Computed values

formula, symmetry, theory, bulk modulus [GPa]
Zr3SnO8, P-43m, r²SCAN, 224
In2Ga8Al, P4/mmm, r²SCAN, 47
Cd2GeSiAs4, I-4, r2SCAN+rVV10, 67
RuSi (ruthenium monosilicide), #12, r²SCAN, 260
CaZnIn3, #107, r²SCAN, 50
Sr2Rh3Sn, #166, r²SCAN, 100
anti-ReO3-type sodium nitride, -, r2SCAN+rVV10, 24
Ca5AuGa4, #123, r²SCAN, 45
GdMn4Al8, #139, r²SCAN, 98
Pt2Ge5, #15, r²SCAN, 123
ErMoO4Cl, C2/m, r²SCAN, 83
Ca2MgAu2In3, #8, r²SCAN, 61
Ba2Nb2O7, Cmc21, r²SCAN, 72
elpasolite cesium lithium yttrium chloride, #225, r2SCAN+rVV10, 26
Y3Pd4Ge4, #71, r²SCAN, 121
CaAl2O(BO3)2, #167, r²SCAN, 110
X2-scandium oxyorthosilicate, -, r²SCAN, 134
LiCdPO4, #33, r²SCAN, 78
CoFeO(PO4), #62, r2SCAN+U, 152
Sc6C2Bi3, #139, r²SCAN, 76
AgCoTe4, #12, r2SCAN+rVV10, 49
LaPt5Ge2, #71, r²SCAN, 174
SrSnS2, #31, r2SCAN+rVV10, 48
GdH2, Fm-3m, r²SCAN, 80